DFT results

Q: What does r2SCAN on r2SCAN+rVV10 geometries give for a surface Ti atom (bonded to 5 O, and to Cl of the adsorbate; 1.6 Å below the adsorbate-free surface's top heavy atom; one of 2 alike) beside intact adsorbed Si(nPr)Cl3 on hydroxyl-covered anatase TiO2(001) with a terminal OH density of 4.7 × 10¹⁴ cm⁻² (coverage 0.78 per nm²) (remark: the real surface's full reconstruction is left out)?
A: The Q_Bader of Ti (ground state) is 2.29 e, the atoms-in-molecules (AIM) charge on Ti with the core vacancy present and its charge counted is 2.07 e and the spread of initial-state Ti 2p3/2 binding-energy shifts over like sites (maximum minus minimum) is 0.33 eV.